Calculated properties

| crystal | system | method | remark | result |
|---|---|---|---|---|
| am-InGaZnO4 | O atom (neighbours Ga at 1.86 Å (which has 5 O), In at 2.14 Å (5 O), In at 2.17 Å (4 O); 3.58 Å from the defect) at an O vacancy holding one H (charge 0; as H on metal; the missing O was bonded to 1 In, 1 Ga and 1 Zn; nearest metals Ga at 1.8 Å, In at 2.0 Å, Zn at 2.5 Å, Zn at 2.8 Å and Ga at 3.6 Å) | LAK on r2SCAN geometries | not checked against measurements; a learned potential made the glass; it may ionize in a larger cell; this form is never the stable one in HSE06 | isotropic ¹⁷O hyperfine coupling -67.0 MHz; principal ¹⁷O hyperfine value (smallest in size) -55.8 MHz; principal ¹⁷O hyperfine value (middle in size) -56.3 MHz; principal ¹⁷O hyperfine value (largest in size) -88.8 MHz |
| W(110) (clean surface) | reaction C4H10N* → C4H9N + H* at a full inhibitor layer of butylamine (bound by BuNH2 → C4H10N* + ½ H2; 6.1 per nm²), 1.48 nm² supercell | optB88-vdW//r2SCAN+rVV10 | r2SCAN+rVV10 missed its lab check on layers' densities and losses | activation barrier 1.10 eV; reaction energy (to the adsorbed products) 0.53 eV; reaction energy (to the separated products) 1.79 eV; desorption energy of the gaseous product 1.26 eV |
| monoclinic HfO2(001) (aminated, bridging NH2: 3.8 nm⁻², bridging OH: 3.8 nm⁻²) | reaction NH2* + BuSH → SBu* + NH3 (BuSH = butanethiol), 1.06 nm² supercell | rev-vdW-DF2//r2SCAN+rVV10 | r2SCAN+rVV10 missed its lab check on barriers; the slab has a lower form | activation barrier (from the adsorbed state) 0.45 eV; transition-state energy (relative to the separated reactants) -0.24 eV |
| amorphous InGaZnO_x (In/Ga/Zn molar ratio 3/1/1) | In atom (bonded to 5 O at 2.03 to 2.30 Å), quenched sample no. 4, free of defects | r2SCAN with semicore states | such values missed their lab check, which had only other elements; a learned potential made the glass | quadrupole coupling C_Q of ¹¹⁵In -216 MHz |